ZrNi₅Si in P4/mmm, neutral Ni antisite on the Si site (NiSi), 28 atoms per supercell by WC -> density of states within about 0.4 eV of the Fermi level 0.523 states/eV per atom
MnCo₂In in Fm3̄m by DFT-PBEsol -> density of states within about 0.4 eV of the Fermi level 0.959 states/eV per atom, spin polarisation near the Fermi level 22.65 %, largest spin moment on one atom 2.885 μB, magnetocrystalline anisotropy (positive for an easy axis) 0.000 meV/atom, magnetocrystalline anisotropy per volume (positive for an easy axis) 0.000 MJ/m³, orbital moment of the most magnetic element 0.022 μB
Ba₄GeP in P4/mmm, As on the P site (AsP), substitution level 1/4 by DFT (LDA) -> density of states within about 0.4 eV of the Fermi level 0.937 states/eV per atom
Sr₃Ti₂AlO₉ in P3̄m1, W on the Ti site (WTi), substitution level 1/6 by DFT-PBEsol -> density of states within about 0.4 eV of the Fermi level 0.257 states/eV per atom
ZrNi2Si2 in I4/mmm, Ga substituting for Si, 10% Ga by mTASK -> density of states within about 0.4 eV of the Fermi level 0.551 states/eV per atom
NbWV₂S₈ in Imm2 by DFT (LDA) -> density of states within about 0.4 eV of the Fermi level 0.554 states/eV per atom, spin polarisation near the Fermi level -7.00 %, largest spin moment on one atom 0.654 μB
Fe₄Al₃B₂ in P4/mmm, Si on the Al site (SiAl) (next to 2 Al, 4 B and 8 Fe), substitution level 1/12 by HSEsol -> density of states within about 0.4 eV of the Fermi level 0.147 states/eV per atom
Fe₂TlSe₂ in I4/mmm, Co on the Fe site (CoFe), substitution level 1/10 by DFT (r2SCAN) (remark: doubtful: the cells may differ in a second way, such as a distortion that only some of them made, so their differences needn't come from the stated change) -> density of states within about 0.4 eV of the Fermi level 0.366 states/eV per atom, spin polarisation near the Fermi level -69.84 %
VPt₃ in P6₃/mmc, Ag on the Pt site (Ag(Pt)), substitution level 1/18 by DFT (r2SCAN) -> density of states within about 0.4 eV of the Fermi level 0.844 states/eV per atom, spin polarisation near the Fermi level 46.42 %, net spin moment of the cell 7.309 μB, largest spin moment on one atom 1.327 μB
SrIrZn₂ in R3m, La on the Sr site (LaSr), substitution level 1/8 by vdW-DF-C09 (remark: doubtful) -> density of states within about 0.4 eV of the Fermi level 0.457 states/eV per atom
Zr₂W₂C₃ in R3̄m by HISS -> density of states within about 0.4 eV of the Fermi level 0.229 states/eV per atom
TiTa₂Nb₃C₃ in R3, neutral N interstitial (Nᵢ), 36 atoms per supercell by DFT-PBEsol -> density of states within about 0.4 eV of the Fermi level 0.456 states/eV per atom